{"compound": "silicon on the hafnium site near the interface of o-Hf₀.₅Zr₀.₅O₂(100) on a-SiO₂", "system": "0.1 Å into the amorphous SiO2 from interface 1, at a site bonded to 6 O", "method": "HISS", "remark": "one site in one model; a metastable level in HSE06; includes a wider rearrangement of the stack; not converged with the cell's size; the same calculation in HSE06 missed its lab check", "position of the 0/-1 level above the valence-band top of orthorhombic Hf₀.₅Zr₀.₅O₂ [eV]": 6.20, "position of the -1/-2 level above the valence-band top of orthorhombic Hf₀.₅Zr₀.₅O₂ [eV]": 5.53}